Computed values

Within r2SCAN+rVV10, ZnCN2 (zinc carbodiimide) [R-3m, rhombohedral] is found to have a ΔE_f of -0.14 eV/atom.

Ag4O9Y4 [Cm, monoclinic] was studied in r2SCAN, where its volume equals 15.5 Å³/atom.

Ga2Ge2La [P6_3/mmc, hexagonal] was studied in PBE, where its volume equals 24.4 Å³/atom.

AsCl5 [R3m] was studied in r2SCAN+D4, where its density equals 2.27 g/cc and its signed distance to the hull of all other phases (positive above) equals 54 meV per atom.

Within r2SCAN+rVV10, TaO2Cl (tantalum dioxide chloride) [Cmcm, orthorhombic] is found to have a calculated lowest direct bandgap of 3.12 eV.

C2I9La5 [Iba2, orthorhombic] was studied in r2SCAN+rVV10, where its ΔE_f equals -1.52 eV/atom.

Within PBEsol, GeLi2O5V [P4/nmm, tetragonal] is found to have a volume of 10.6 Å³/atom.

Within r2SCAN, Ga6Np [I4/mcm, tetragonal] is found to have a ΔE_f of -0.26 eV/atom.